Calculated properties

Within GGA-PBEsol, Ti2V4Pd3 [Fmm2] (+1.5% shear strain between [010] and [001]) is found to have a density of states within about 0.2 eV of the Fermi level of 1.327 states/eV per atom, an energy relative to the unstrained cell of 0.863 meV/atom and a shear stress of 1.275 GPa.
Within SevenNet-0 (machine-learned potential), Br2FeI2Li [C2, #5] (-0.75% isotropic strain within the (001) plane) is found to have an energy relative to the unstrained cell of 0.200 meV/atom and a mean in-plane stress, positive in tension of -0.116 GPa.
Mn3N2 [I4/mmm] (-1.5% uniaxial strain along [001]) was studied in GGA-PBEsol (remark: not the ground state), where its volume equals 9 Å³/atom.
CN2Zn [R-3m, #166] was studied in rev-vdW-DF2 (remark: doubtful), where its mean electron mass equals 0.66 m_e.